Calculated properties

## HfZrVTe₆ [P3m1, no. 156]
PBE+D3(BJ) results
density: 7.484 g/cm³
mean distance to the nearest neighbour: 2.817 Å
lattice constant a: 3.795 Å
lattice constant c: 19.32 Å
mean distance from the Te site to its 3 nearest neighbours: 2.817 Å

## In₂GaN₃ [P3m1, no. 156]
r2SCAN results
density: 6.663 g/cm³
mean distance to the nearest neighbour: 2.047 Å
lattice constant a: 3.415 Å
lattice constant c: 8.422 Å
mean distance from the N site to its 4 nearest neighbours: 2.098 Å

## HfIn₃N₄ [Pm3̄m, no. 221]
PBEsol results
density: 9.493 g/cm³
mean distance to the nearest neighbour: 2.331 Å
lattice constant a: 4.661 Å
mean distance from the In site to its 6 nearest neighbours: 2.331 Å

## BaNi2PAs [P4mm], spins alternating (110) planes
PBE results
density: 6.176 g/cm³
mean distance to the nearest neighbour: 2.517 Å

## ScVPt₂ [Amm2, no. 38]
PBEsol results
density: 12.81 g/cm³
mean distance to the nearest neighbour: 2.617 Å
lattice constant a: 4.440 Å
lattice constant b: 2.829 Å
lattice constant c: 10.03 Å
mean distance from the V site to its 9 nearest neighbours: 2.736 Å

## In₂Al₅P₂As₅ [R3m, no. 160]
PBE results
density: 3.908 g/cm³
mean distance to the nearest neighbour: 2.467 Å
lattice constant a: 4.092 Å
lattice constant c: 70.43 Å
mean distance from the In site to its 4 nearest neighbours: 2.608 Å

## ScAl₂BN₄ [Amm2, no. 38]
PBE+D3(BJ) results
density: 2.570 g/cm³
mean distance to the nearest neighbour: 1.714 Å
lattice constant a: 3.026 Å
lattice constant b: 12.80 Å
lattice constant c: 11.06 Å
mean distance from the Sc site to its 3 nearest neighbours: 1.889 Å

## K₃BrI₂ [P4/mmm, no. 123]
PBEsol results
density: 3.519 g/cm³
mean distance to the nearest neighbour: 3.566 Å
lattice constant a: 4.140 Å
lattice constant c: 12.41 Å
mean distance from the K site to its first shell of neighbours: 3.763 Å

## CuTa₃O₈ [Pmmn, no. 59]
PBEsol results
density: 7.824 g/cm³
mean distance to the nearest neighbour: 1.882 Å
lattice constant a: 3.751 Å
lattice constant b: 8.590 Å
lattice constant c: 9.675 Å
mean distance from the Cu site to its 5 nearest neighbours: 2.242 Å

## Ba2PbSnO6 [P4/mmm]
PBE results
density: 7.403 g/cm³
mean distance to the nearest neighbour: 2.286 Å
lattice constant a: 6.046 Å
lattice constant c: 4.274 Å
mean distance from the Pb site to its 6 nearest neighbours: 2.175 Å

## Fe₆GaBi [P6̄m2, no. 187], collinear AFM, moments changing sign from one (0001) plane to the next
PBEsol results
density: 10.01 g/cm³
mean distance to the nearest neighbour: 2.497 Å

## FeSi-type OsSi [P213]
r2SCAN results
density: 13.41 g/cm³
mean distance to the nearest neighbour: 2.376 Å
lattice constant a: 4.765 Å
mean distance from the Os site to its 13 nearest neighbours: 2.728 Å
lab value: density = 13.704 g/cm³ (X-ray), a = 4.729 Å (cubic FeSi type, 300 K)